According to optB86b-vdW, the AbA/CaC/AcA/CaC polytype of 4-layer WS$_2$ (stacking notation starts at the bottom, capitals mark anions) (remark: not checked against measurements) has an interlayer spacing between layers 1 and 2 from the bottom (nearest atomic planes) of 3.066 Å, an interlayer spacing between layers 2 and 3 from the bottom (nearest atomic planes) of 3.072 Å and an interlayer spacing between layers 3 and 4 from the bottom (nearest atomic planes) of 3.074 Å.
At the rev-vdW-DF2 level, a 5-layer stack of MoS2 in AbA CaC AcA CaC AcA stacking (stacking notation starts at the bottom, capitals mark anions) (remark: not checked against measurements) shows an interlayer spacing between layers 1 and 2 from the bottom (nearest atomic planes) of 3.018 Å, an interlayer spacing between layers 2 and 3 from the bottom (nearest atomic planes) of 3.041 Å, an interlayer spacing between layers 3 and 4 from the bottom (nearest atomic planes) of 3.041 Å and an interlayer spacing between layers 4 and 5 from the bottom (nearest atomic planes) of 3.042 Å.
According to optB86b-vdW, a 4-layer WSe$_2$ slab with the stacking sequence AbA/BaB/AcA/CaC (stacking notation starts at the bottom, capitals mark anions) (remark: not checked against measurements) has an interlayer spacing between layers 1 and 2 from the bottom (nearest atomic planes) of 3.189 Å, an interlayer spacing between layers 2 and 3 from the bottom (nearest atomic planes) of 3.200 Å and an interlayer spacing between layers 3 and 4 from the bottom (nearest atomic planes) of 3.189 Å.
At the optB86b-vdW level, a 5-layer stack of BN in Ab Ca Ac Ca Ac stacking (stacking notation starts at the bottom, capitals mark anions) (remark: not checked against measurements) shows an interlayer spacing between layers 1 and 2 from the bottom (nearest atomic planes) of 3.255 Å, an interlayer spacing between layers 2 and 3 from the bottom (nearest atomic planes) of 3.259 Å, an interlayer spacing between layers 3 and 4 from the bottom (nearest atomic planes) of 3.259 Å and an interlayer spacing between layers 4 and 5 from the bottom (nearest atomic planes) of 3.270 Å.